DFT results

We ran DD-PBE0 on HSE06 geometries on the (Mg_Si + N_C) complex in 4H-SiC (4H polytype, charge +1, spin 1, on the hexagonal site of C and the quasi-cubic site of Si, about Cs symmetry, nucleus: Si with 4 C at 1.85 to 1.88 Å, 1.85 Å from the atom with the most spin, mean of 2 alike, the higher in isotropic coupling's size of 2 such) (remark: the isotropic part lacks core polarization) and found that its ²⁹Si isotropic hyperfine coupling constant is 12.0 MHz and its axial component b of the ²⁹Si hyperfine tensor (A∥ = a + 2b) is 0.23 MHz.
We ran HSE06 on the (N_Si + S_Si) complex in Si-I (charge 0, spin 1/2, about C3v symmetry, nucleus: Si with 4 Si at 2.35 to 2.41 Å, 5.92 Å from the atom with the most spin, mean of 6 alike) (remark: the cell is far too small for this state; sensitive to the k-mesh; rough, as it's sensitive to the k-mesh; the isotropic part lacks core polarization) and found that its ²⁹Si isotropic hyperfine coupling constant is -13.2 MHz and its axial component b of the ²⁹Si hyperfine tensor (A∥ = a + 2b) is -0.47 MHz.